Simulation summary

Q: What does r2SCAN give for Sn diffusion by exchange with a vacancy in tantalum aluminum carbide Ta2AlC in P63/mmc, No. 194 (occupying the Al lattice site, associated with a missing Al atom) (remark: not checked against measurements; activation energies built on it missed their lab check)?
A: The migration barrier within the (001) plane is 0.66 eV and the highest transition-state energy among the impurity hops, referenced to the ground-state impurity–vacancy complex is 0.54 eV.

Q: What does HSE06 give for vanadium diffusing interstitially in zincblende GaP in F-43m, No. 216 (path: the lowest for long-range travel, charge 0) (remark: not checked against measurements)?
A: The migration energy ΔEm is 0.81 eV, the volume of migration, defined as +∂Em/∂p is 8.8 Å3, the slope of migration energy vs. tensile biaxial strain in the (001) plane is -55 meV/%, the lower limit over orientations of the slope of hopping barrier versus tensile strain, uniaxial loading along [110] is -43 meV/% and the highest change in migration barrier per unit tensile strain over all orientations, uniaxial stress along [110] is -11 meV/%.